fluorinated w-ZnO(10-10) (11.9 F/nm²), ligand transfer F* + GaCl3 → Cl* + GaFCl2, which hands Cl to a top Zn atom (originally bonded to 4 F and 1 O), 1.34 nm² surface cell | HSE06-D3(BJ)//r2SCAN+rVV10 (remark: r2SCAN+rVV10 missed its lab check on barriers; a higher saddle may lie on the way; a lower path may exist; a surface atom is also pulled from its site; other bonds change too; the barrier may be largely the molecule's release from another site; the product has a lower form; the surface is metastable, as it has a lower form) | overall barrier (largest rise from any state to a later one, desorption included): 2.50 eV
amorphous SiO2 with a free OH density of 1.4 nm⁻², etch step (*O)3SiF + HF(g) + H2O(g) → (*O)2SiF2 + *OH + H2O(g) (HF breaking the Si-O back bond, with H2O as the proton's relay), cleavage of the 1.66 Å bond of the Si initially coordinated by F at 1.58 Å and O at 1.62, 1.64 and 1.66 Å, cell area 1.45 nm² | rev-vdW-DF2//r2SCAN+rVV10 (remark: r2SCAN+rVV10 missed its lab check on barriers; one patch of a glass that a learned potential made; one site of one small amorphous model; other bonds change too; the surface is metastable, as it has a lower form) | overall barrier (largest rise from any state to a later one, desorption included): 0.49 eV
nitrogen diffusion from below toward the W(110) surface, most weakly bound atom of a 5.3 atoms/nm² N adlayer (3 per cell), the rest remaining adsorbed, from its most stable site at a depth of 2.15–4.3 Å to its most stable subsurface site within 2.15 Å of the surface | BEEF-vdW on rescaled rev-vdW-DF2 geometries (remark: not checked against measurements) | overall barrier (without zero-point energy): 1.17 eV
outward diffusion of O at the Al-terminated γ-TiAl(110) surface, indices of the four-atom cell, 1.5 O atoms/nm², from its most stable site 2.15 to 5 Å deep to that up to 2.15 Å deep | BEEF-vdW on rescaled rev-vdW-DF2 geometries (remark: not checked against measurements) | overall barrier (without zero-point energy): 1.14 eV